Simulation summary

r²SCAN+rVV10 gives CH₄ on α-cristobalite SiO₂ (101) with 4.9 CH₃ groups bonded to Si per square nanometre (molecular adsorption, coverage 0.61 nm⁻²) (remark: not checked against measurements) an adsorption energy (negative if bound) of -0.13 eV.
r²SCAN+rVV10 gives the reaction P-O + HCl → P-Cl + H-O of one molecule with one P-O bond in Si₃₂P₄O₇₄ model of phosphosilicate glass with one phosphorus atom per eight silicon atoms (one representative 1.56 Å P–O bond in a 144° P–O–Si linkage, with 4 O ligands on the attacked P and 1 P and 1 Si on the leaving O) (remark: not checked against measurements; the glass is a bond-switching model) an energy of the molecule beside the bond before it reacts (relative to the free gas and the empty glass) of -0.48 eV.
optB88-vdW//rev-vdW-DF2 gives CH₃CH₂CH(ads) on Si-terminated MoSi₂(112), tetragonal phase (remark: the same calculation in rev-vdW-DF2 missed its lab check) a formation energy (against CH4(g) and H2(g)) of 1.68 eV.
RPBE on r²SCAN+rVV10 geometries predicts that a zero-bias junction of w-AlN(0001) with Ni-terminated NiAl(001) on both sides (thickness = 8 cation planes, misfit strain applied to the CsCl-type NiAl electrodes, abrupt interfaces and a single domain assumed) (remark: the same calculation in HSE06 missed its lab check; the electrode is strained by up to 6.0%) has an electron barrier (interface that the polarization points away from) of 2.96 eV, an electron barrier (interface that the polarization points toward) of 2.40 eV, a hole barrier (interface that the polarization points away from) of 1.36 eV and a hole barrier (interface that the polarization points toward) of 1.92 eV.
transition-state theory on r²SCAN+rVV10 gives the reaction O-H* + TiCl4 → O-TiCl3* + HCl at a full inhibitor layer of butanethiol (bound by BuSH + OH* → C4H9S* + H2O; 2.7 per nm²) on amorphous TiO2 with 4.1 OH per nm² (1.46 nm² cell, gas at 10 Pa) (remark: not checked against measurements; an unconfirmed saddle; one patch of a glass that a learned potential made; with estimated vibrations) a Arrhenius activation energy of the reaction from the adsorbed state (250 °C) of 0.92 eV, a log10 of the prefactor of the reaction from the adsorbed state in s⁻¹ (250 °C) of 13.1, a log10 of the rate constant of the reaction from the adsorbed state in s⁻¹ (250 °C) of 4.2 and a log10 of the reaction probability per collision (250 °C) of 0.0.
r²SCAN+rVV10 predicts that perovskite-phase SrTiO₃ ((001) film at +1% biaxial strain, space group Ima2) (remark: not checked against measurements) has a mean bond length of Sr of 2.748 Å, a shortest bond of Sr of 2.635 Å, an effective coordination number of Sr of 11.5, a largest displacement of Sr from its ideal site of 0.09 Å, a mean bond length of Ti of 1.947 Å and a shortest bond of Ti of 1.888 Å.
r²SCAN predicts that the V_N–O complex in tantalum(III) nitride (TaN) in P6̄2m (remark: not checked against measurements) has a log10 of the vacancies per host atom needed to trap half of the O (100 °C) of -27.7, a log10 of the vacancies per host atom needed to trap half of the O (400 °C) of -15.6 and a log10 of the vacancies per host atom needed to trap half of the O (800 °C) of -10.1.
r²SCAN gives Pd solute at the Σ9(114)[11̄0] STGB in bcc Mo (solute concentration at the boundary of 1 atom/0.84 nm²) (remark: not checked against measurements) a free-surface segregation energy from a substitutional site in bulk Mo (negative if bound) (solute left where the cleavage finds it) of -1.89 eV.
RPBE//rev-vdW-DF2 predicts that cyclo[C(C(CH2)2)CH(O)CHC(C)CHCH] adsorbed on Ru(0001) (remark: the same calculation in rev-vdW-DF2 missed its lab check) has a formation energy (against CH4(g), H2O(g) and H2(g)) of 12.87 eV.
r²SCAN+rVV10//rev-vdW-DF2 predicts that CH3 adsorbed on Al/Ni-terminated NiAl(110) precovered with 8.5 CO per nm² (0.94 nm² cell) (remark: the same calculation in rev-vdW-DF2 missed its lab check on clean surfaces) has an adsorption energy (negative if bound) of -1.28 eV and a change in adsorption energy from the clean surface (positive if weaker) of 0.41 eV.
optB88-vdW//r²SCAN+rVV10 predicts that the reaction RuO4 → RuO3* + O* (with further changes of bonds, opening one of the surface's Si-N bonds) on amorphous Si₃N₄ functionalized with fluorine at 4.3 atoms/nm² and NH at 4.3 groups/nm² (cell footprint 1.16 nm²) (remark: r2SCAN+rVV10 missed its lab check on barriers; a higher saddle may lie on the way; an unconfirmed saddle; its edge-sharing tetrahedra may be unusually reactive; one patch of a glass that a learned potential made; the slab has a lower form) has an activation barrier (from the adsorbed state) of 0.99 eV and a transition-state energy (relative to the separated reactants) of 0.37 eV.
ωB97M-V//ωB97X-D3(BJ) gives RhF(NH₂)⁺ → RhF⁺ + NH₂ (gas phase) (remark: not checked against measurements; a ground state's spin is unsure) a dissociation energy at 0 K of 2.69 eV.